{"compound": "Pr2ZnSi", "space_group": "P4/mmm", "method": "PBEsol+SOC", "remark": "doubtful", "electronic density of states near the Fermi level (within about 0.2 eV) [states/eV per atom]": 3.761}
{"compound": "MgMnSi (magnesium manganese silicide)", "space_group": "P4/nmm, No. 129", "system": "[001] axis strained uniaxially by +2.4%", "method": "MVS", "electronic density of states near the Fermi level (within about 0.2 eV) [states/eV per atom]": 0.558, "spin polarization ratio near the Fermi energy [%]": -2.67, "largest atomic spin magnetic moment [Bohr magnetons]": 2.836}